First-principles data

## ordered Sb₂Se₁.₅S₁.₅ in Cm
PBE+D3(BJ) results
mixing energy relative to Sb₂S₃ and Sb₂Se₃ in the R3̄m structure: 5.507 meV/atom